C15 Cr2Zr (Fd-3m, cubic) was studied in HSEsol (remark: without LO-TO splitting), where its highest zone-center phonon frequency equals 337 cm⁻¹.